NbW4Ir5 in P4/mmm, tetragonal | r2SCAN | optical absorption per unit volume of a small spherical particle in water between 400 and 700 nm: 8.7 μm²/μm³ | optical absorption per unit volume of a small spherical particle in water between 700 and 1350 nm: 5.0 μm²/μm³